DFT results

A (110)-oriented surface of FeIr<sub>2</sub>Ni<sub>8</sub> intermetallic [C2/m, #12] (3.4-Å-thick slab) was studied in vdW-DF, where its calculated electronic band gap equals 0.0 eV.

Within vdW-DF-cx, C substituting for N in Sc3N2 [R-3m] (1 in 14) is found to have a density of states within about 0.4 eV of the Fermi energy of 0.585 states/eV per atom.